Calculated properties

Formula	Case	Method	Remark	Result
H-terminated Si(100)-(2×1) with one H per dimer atom	reaction Si-H* + PO(OMe)3 → Si-PO(OMe)2* + MeOH (ligand exchange on a hydrogen-ended surface), 1.18 nm² surface cell	r2SCAN+rVV10	-	surface-normal dipole of the simulation cell at the TS minus that of the surface before reaction (positive outwards) 0.74 e Å; Hirshfeld (stockholder) charge of the reacting Si atom in the transition structure -0.06 e; Hirshfeld (stockholder) charge of the reacting H atom in the transition structure 0.09 e; Hirshfeld (stockholder) charge of the reacting P atom in the transition structure 0.49 e; Hirshfeld (stockholder) charge of the reacting O atom in the transition structure -0.07 e; net change over the step in the simulation cell's out-of-plane dipole (positive outwards, initial surface to final surface, any gas-phase product removed) 0.23 e Å
clean AlAs(001) c(4×4)β	reaction As4(g) → As4* (adsorption of a growth species), 1.28 nm² surface cell	r2SCAN+rVV10	-	change in the cell's outward dipole (with the molecule adsorbed, from the slab before adsorption) 0.01 e Å
otherwise uncovered GaP(110)	reaction AsH2* → AsH* + H* (decomposition of an adsorbed fragment; the group's H moves to a surface P atom that is three or more bonds from its site, and its As atom bonds to a surface P atom that is three or more bonds from its site) at two bonded surface atoms (Ga-AsH2 and P-H), 1.25 nm² surface cell	r2SCAN+rVV10	-	Δμ (outward, per cell), adsorbed products minus pre-step surface -0.02 e Å
α-cristobalite SiO2(101) with 4.9 NH2 per nm²	etch step (*O)SiF3 + HF(g) + NH3(g) → *OH + NH3(g) + SiF4(g) (HF breaking the last Si-O back bond, with NH3 as the proton's relay; once the site has reacted with 2 HF), 1.63 nm² supercell	r2SCAN+rVV10	the surface is metastable, as it has a lower form	change in perpendicular dipole moment per cell from the starting surface to the end of the step (positive towards the vacuum, any evolved gas removed) 0.14 e Å
hydrogen-terminated germanium (111) with one Ge-H bond per top-layer atom	etch step (*Ge)SiH(OH)2 → *GeH + Si(OH)2(g) (Si(OH)2 leaving), 1.25 nm² supercell	r2SCAN+rVV10	-	change in perpendicular dipole moment per cell from the starting surface to the end of the step (positive towards the vacuum, any evolved gas removed) 0.23 e Å
hydroxylated m-HfO2(-111) surface with 2.3 nm⁻² terminal and 2.3 nm⁻² bridging OH	reaction O-H* + O-Mg(C5H5)* → (O)2Mg* + CpH (later ligand exchange; following O-H* + MgCp2 → O-Mg(C5H5)* + CpH; the grafted Mg is bonded to two O and one OH of the surface), 1.31 nm² surface cell	r2SCAN+rVV10	-	net change over the step in the simulation cell's out-of-plane dipole (positive outwards, initial surface to final surface, any gas-phase product removed) 0.58 e Å
β-Si3N4(0001) with F and NH coverages of 6.0 and 6.0 nm⁻²	etch step (*N)SiF3 + CH3F(g) → *N(CH3) + SiF4(g) (CH3F breaking the last Si-N back bond; once the site has reacted with 2 HF), 1.50 nm² supercell	r2SCAN+rVV10	-	out-of-plane dipole change per cell at the transition state (relative to the surface before reaction, positive outwards) 0.13 e Å; change in perpendicular dipole moment per cell from the starting surface to the end of the step (positive towards the vacuum, any evolved gas removed) 0.34 e Å
bare wurtzite ZnO(10-10)	etch step *OH + *OH → *O + H2O(g) (H2O forming from OH and a neighbouring OH; once the site has reacted with 2 HF), 1.34 nm² cell	r2SCAN+rVV10	-	out-of-plane dipole change per cell at the transition state (relative to the surface before reaction, positive outwards) -0.14 e Å; top of the slab's occupied states relative to vacuum at the end of the step, with any evolved gas removed -5.97 eV; lowest unoccupied eigenvalue of the reacted slab, referenced to the vacuum level, with no gas-phase products present -4.74 eV; change in perpendicular dipole moment per cell from the starting surface to the end of the step (positive towards the vacuum, any evolved gas removed) 0.18 e Å
SiC (4H polytype, (11-20) face, H-covered)	neutral Ga atom on Si's site, 1.07 nm² surface cell	r2SCAN+rVV10	-	change in the cell's outward dipole (with Ga in the top atomic layer, from the slab with Ga in the fifth atomic layer) -0.07 e Å; change in the cell's outward dipole (with Ga in the second atomic layer, from the slab with Ga in the fifth atomic layer) -0.12 e Å; change in the cell's outward dipole (with Ga in the third atomic layer, from the slab with Ga in the fifth atomic layer) -0.08 e Å; change in the cell's outward dipole (with Ga in the fourth atomic layer, from the slab with Ga in the fifth atomic layer) -0.02 e Å; change in the cell's outward dipole (with Ga in the top atomic layer, without that site's H, from the slab with Ga in the fifth atomic layer) 0.07 e Å
uncovered GaSb (110) crystal face	etch step *SbH2 + *SbH → *Sb + SbH3(g) (SbH3 forming from SbH2 and a neighbouring SbH; once the site has reacted with 3 HCl), 1.58 nm² supercell	r2SCAN+rVV10	the path doesn't form the gaseous product	out-of-plane dipole change per cell at the transition state (relative to the surface before reaction, positive outwards) -0.08 e Å
(2×1)-reconstructed Si0.5Ge0.5(100) surface with each dimer atom terminated by one hydrogen atom	etch step Cl2(g) → Cl (on a further Si) + Cl (on the site's neighbour Si), with the surface's Si-Si parted, and Si-H formed (the first reaction of Cl2 near the Si-Si back bond of (*GeH)(*Si)2SiH), near the site: one Si that starts bonded to Si at 2.35, Ge at 2.38, Ge at 2.40 and Ge at 2.41 Å, 1.22 nm² cell	r2SCAN+rVV10	one random arrangement of the alloy	out-of-plane dipole change per cell at the transition state (relative to the surface before reaction, positive outwards) -0.85 e Å; out-of-plane dipole change per cell with the reaction products still adsorbed (relative to the surface before reaction, positive outwards) -0.19 e Å
amorphous Si2N2O surface with 1.7 NH2/nm², 3.4 OH/nm² and 3.4 NH/nm²	etch step (*N)(*O)2Si(NH2) + HCl(g) → (*N)(*O)2SiCl + NH3(g) (HCl replacing NH2), Si site with initial bond lengths Si-O 1.63, 1.64 Å and Si-N 1.71, 1.72 Å, breaking the 1.71 Å bond, 1.18 nm² cell	r2SCAN+rVV10	one patch of a glass that a learned potential made; one site of one small amorphous model; the saddle covers only a later part of the step; the surface is metastable, as it has a lower form	out-of-plane dipole change per cell at the transition state (relative to the surface before reaction, positive outwards) -0.01 e Å; partial atomic charge (Hirshfeld) of the reacting Si in the transition structure 0.51 e; partial atomic charge (Hirshfeld) of the reacting N in the transition structure -0.15 e; partial atomic charge (Hirshfeld) of the reacting Cl in the transition structure -0.15 e; partial atomic charge (Hirshfeld) of the reacting H in the transition structure 0.14 e
hydroxylated m-ZrO2(-111) (4.5 bridging OH nm⁻²)	reaction O-H* + Si2Cl6 → O-Si(SiCl3)Cl2* + HCl (first ligand exchange; SiCl3 = trichlorosilyl), 1.33 nm² surface cell	r2SCAN+rVV10	the saddle covers only part of the step	surface-normal dipole of the simulation cell at the TS minus that of the surface before reaction (positive outwards) -1.13 e Å; Hirshfeld (stockholder) charge of the reacting O atom in the transition structure -0.31 e; Hirshfeld (stockholder) charge of the reacting H atom in the transition structure 0.07 e; Hirshfeld (stockholder) charge of the reacting Si atom in the transition structure 0.29 e; Hirshfeld (stockholder) charge of the reacting Cl atom in the transition structure -0.34 e
bare β-Ga2O3(010) slab	etch step CF3I(g) → CF3 (on 1 O) + I (on 2 Ga), with the surface's Ga-O formed, and Ga-O and Ga-O parted (CF3I breaking its C-I bond), 1.37 nm² supercell	r2SCAN+rVV10	the surface is metastable, as it has a lower form	out-of-plane dipole change per cell with the reaction products still adsorbed (relative to the surface before reaction, positive outwards) -0.39 e Å
4H-SiC(0001), with one H on each top Si atom	etch step (*C)2SiF2 + HF(g) → (*C)SiF3 + *CH (HF breaking the Si-C back bond; once the site has reacted with 1 HF), 0.98 nm² cell	r2SCAN+rVV10	on the hexagonally stacked one of this polytype's two terraces; other bonds change too	out-of-plane dipole change per cell with the reaction products still adsorbed (relative to the surface before reaction, positive outwards) -0.05 e Å
monolayer WSe2	etch step ClF3(g) → ClF2 (near the surface, with no covalent bond to it) + F (on 1 Se), where the ClF2 is held as an anion (ClF3 breaking its Cl-F bond), 1.51 nm² supercell	r2SCAN+rVV10	-	out-of-plane dipole change per cell at the transition state (relative to the surface before reaction, positive outwards) -0.47 e Å; out-of-plane dipole change per cell with the reaction products still adsorbed (relative to the surface before reaction, positive outwards) -1.31 e Å